Calculated properties

Compound	System	Theory	Remark	Result
PH3/NiSi(010) (Ni/Si-terminated, axis convention b < a < c)	-	r²SCAN+rVV10//rev-vdW-DF2	the same calculation in rev-vdW-DF2 missed its lab check	adsorbate binding energy (negative = attractive) -1.16 eV
lone Ru adatom on 1.5% biaxially compressed Ir(111)	-	r²SCAN+rVV10	not checked against measurements	minimum activation energy for surface diffusion by hopping 0.210 eV
InGaZnO4 (amorphous)	O atom (bonded to 2 Ga and 1 Zn; 3.51 Å from the defect) at an O vacancy (charge 0; the missing O was bonded to 2 In, 1 Ga and 1 Zn; nearest metals Ga at 1.4 Å, In at 2.0 Å, Zn at 2.5 Å, In at 2.7 Å and Zn at 3.2 Å)	DFT-r2SCAN	such values missed their lab check; a learned potential made the glass	¹⁷O quadrupole coupling constant (C_Q) 5.05 MHz; quadrupolar asymmetry parameter ηQ 0.52
the reaction Al(CH3CH(CH2)CH3)3F* → Al(CH3CH(CH2)CH3)2F* + CH3CH(CH2)CH3* on Al-terminated RuAl(100)	-	r²SCAN+rVV10//rev-vdW-DF2	the same calculation in rev-vdW-DF2 missed its lab check; only an estimate, as no saddle converged	barrier height from the adsorbed reactant to the transition state 1.06 eV